First-principles data

r2SCAN meta-GGA gives N on O's site next to Si on Zr's site in monoclinic ZrO2 in P21/c (charge -1, on the O site with 4 Zr at 2.15 to 2.27 Å, atom: Zr with 6 O at 2.09 to 2.24 Å and 1 N at 2.28 Å, 2.3 Å from the defect) a net Bader charge on Zr in the ground state of 2.61 e and a change in Zr Bader charge relative to the perfect crystal of -0.05 e.